{"formula": "Mg4TiN4", "sg": "P-1", "xc": "r²SCAN + spin-orbit coupling", "hole-band spin splitting [meV]": 0.00, "linear-in-k valence-band spin-splitting parameter [eV Å]": 0.00, "spin splitting ΔCB [meV]": 0.00, "conduction-band spin-splitting coefficient α [eV Å]": 0.00}
{"formula": "54R-zinc monosulfide", "sg": "R3m", "xc": "r²SCAN + spin-orbit coupling", "hole-band spin splitting [meV]": 0.00, "spin splitting ΔCB [meV]": 0.00}
{"formula": "monoclinic CdCaI4", "sg": "C2/m", "xc": "r²SCAN + spin-orbit coupling", "hole-band spin splitting [meV]": 0.00, "linear-in-k valence-band spin-splitting parameter [eV Å]": 0.00, "spin splitting ΔCB [meV]": 0.00, "conduction-band spin-splitting coefficient α [eV Å]": 0.00}
{"formula": "cubic NpBiTl2O6", "sg": "Fm-3m", "xc": "r²SCAN + spin-orbit coupling", "hole-band spin splitting [meV]": 0.00, "linear-in-k valence-band spin-splitting parameter [eV Å]": 0.00, "spin splitting ΔCB [meV]": 0.00, "conduction-band spin-splitting coefficient α [eV Å]": 0.00}
{"formula": "triclinic SnIn2S5", "sg": "P1", "xc": "r²SCAN + spin-orbit coupling", "hole-band spin splitting [meV]": 5, "linear-in-k valence-band spin-splitting parameter [eV Å]": 0.05, "spin splitting ΔCB [meV]": 0.00}
{"formula": "Cs2Li2GeO4", "sg": "P-1", "xc": "r²SCAN + spin-orbit coupling", "hole-band spin splitting [meV]": 0.00, "linear-in-k valence-band spin-splitting parameter [eV Å]": 0.00, "spin splitting ΔCB [meV]": 0.00, "conduction-band spin-splitting coefficient α [eV Å]": 0.00}
{"formula": "monoclinic YRbP2O7", "sg": "P2_1/c", "xc": "r²SCAN + spin-orbit coupling", "hole-band spin splitting [meV]": 0.00, "linear-in-k valence-band spin-splitting parameter [eV Å]": 0.00, "spin splitting ΔCB [meV]": 0.00, "conduction-band spin-splitting coefficient α [eV Å]": 0.00}
{"formula": "scheelite lanthanum orthoniobate", "xc": "r²SCAN + spin-orbit coupling", "hole-band spin splitting [meV]": 0.00, "linear-in-k valence-band spin-splitting parameter [eV Å]": 0.00, "spin splitting ΔCB [meV]": 0.00, "conduction-band spin-splitting coefficient α [eV Å]": 0.00}